Formula; Symmetry; System; Functional; Remark; Electron trapping cross-section at 300 K, direct multiphonon mechanism, trap charge 0 before capture [cm²]
monoclinic hafnium dioxide; No. 14; interstitial Co, net spin 1 μB at charge 0 and 0 μB at charge -1; DD-r2SCAN + one-dimensional multiphonon theory with HSE06 coupling; such values missed their lab check badly, and real capture can be far faster; 1.2e-15